Simulation summary

| Formula | Symmetry | Case | Theory | Result |
|---|---|---|---|---|
| TiTaSiGe | Cm | +5.4% shear strain between [001] and [010] | revPBE | density of states within about 0.2 eV of the Fermi level 0.497 states/eV per atom; mean Fermi velocity 4.319 10⁵ m/s; energy relative to the unstrained cell 7.803 meV/atom; shear stress 2.817 GPa |
| PbGe2Si5 | R3m | - | LAK | density of states within about 0.2 eV of the Fermi level 0.060 states/eV per atom |